Computed values

BiAgMg (Pnma, no. 62), (101) facet | r²SCAN+rVV10 | WF: 3.9 eV
W5Si3 (I4/mcm, no. 140), (111) facet | r²SCAN | WF: 4.5 eV
Ti2Si (I4/mcm, no. 140), (201) facet | r²SCAN | WF: 3.7 eV
Nb4BN2 (Cmcm, no. 63), (012) facet | r²SCAN | WF: 4.1 eV
Co2HfGe (Fm-3m), (210) surface | r²SCAN | WF: 3.9 eV
TiMnSi (Pnma), (101) surface | r²SCAN | WF: 4.0 eV
Sn3InSb (Imma, no. 74), (105) facet | r²SCAN+rVV10 | WF: 4.5 eV
Zn3CuIr (Cmmm, no. 65), (110) facet | r²SCAN | WF: 4.1 eV
Sn2Hg3K2 (R-3m, no. 166), (01-15) facet | r²SCAN+rVV10 | WF: 3.1 eV
Al2Mn5W (P4/mmm, no. 123), (112) facet | r²SCAN | WF: 4.5 eV
Cr5Si3 (P63/mcm), (0001) surface | GGA-PBEsol | WF: 4.3 eV
Th2Mn3Al (R-3m), (10-11) surface | r²SCAN | WF: 3.0 eV